Calculated properties

Q: What does DFT-PBEsol give for trigonal InAuNiSn (space group No. 156)?
A: The density of states within about 0.4 eV of the Fermi energy is 0.453 states/eV per atom.

Q: What does rVV10 give for a neutral v_Fe center in orthorhombic UFeSi (space group No. 62) (24 atoms per supercell)?
A: The density of states within about 0.4 eV of the Fermi energy is 1.399 states/eV per atom, the spin polarization near the Fermi level is 19.24 %, the total magnetization of the cell is 8.18 Bohr magnetons and the maximum local spin moment is 1.254 Bohr magnetons.

Task: estimate the rVV10 result for tetragonal Ba3CaMg4 (space group No. 123).
Answer: density of states within about 0.4 eV of the Fermi energy 0.971 states/eV per atom

Task: estimate the DFT (LDA) result for an Ag_Ru center in tetragonal Zr2RuPd (space group No. 123) (sublattice concentration 1/8).
Answer: density of states within about 0.4 eV of the Fermi energy 0.883 states/eV per atom

Q: What does DFT-r2SCAN give for BaIr8P4 (space group P-1)?
A: The density of states within about 0.4 eV of the Fermi energy is 0.391 states/eV per atom.

Q: What does DFT-HSE06 give for a Sb_As center (next to 6 Os and 3 Zr) in trigonal ZrOsAs (space group No. 157) (sublattice concentration 1/9) (remark: doubtful: the cells may differ in a second way, such as a distortion that only some of them made, so their differences needn't come from the stated change)?
A: The density of states within about 0.4 eV of the Fermi energy is 0.347 states/eV per atom.

Q: What does DFT-r2SCAN give for monoclinic Pd3NiSi4 (space group No. 6)?
A: The density of states within about 0.4 eV of the Fermi energy is 0.279 states/eV per atom.

Q: What does DFT-PBEsol give for tetragonal Zr3TiV8N4 (space group No. 107)?
A: The density of states within about 0.4 eV of the Fermi energy is 0.829 states/eV per atom and the formation energy referenced to the P4/nmm phases of TiV2N and ZrV2N is 21.76 meV per atom.

Q: What does HSE03 give for rhombohedral HfZrNbN2 (space group No. 160)?
A: The density of states within about 0.4 eV of the Fermi energy is 0.309 states/eV per atom.

Q: What does rev-vdW-DF2 give for trigonal SnGeSe3 (space group No. 162)?
A: The density of states within about 0.4 eV of the Fermi energy is 0.361 states/eV per atom.

Task: estimate the TASK result for Pt substituting for Pd in YPd2Si2 (space group I4/mmm) (25% Pt).
Answer: density of states within about 0.4 eV of the Fermi energy 0.430 states/eV per atom

Task: estimate the DFT-HSE06 result for rhombohedral Zn3InFeO6 (space group No. 160) (remark: not the ground state).
Answer: density of states within about 0.4 eV of the Fermi energy 0.000 states/eV per atom and maximum local spin moment 4.064 Bohr magnetons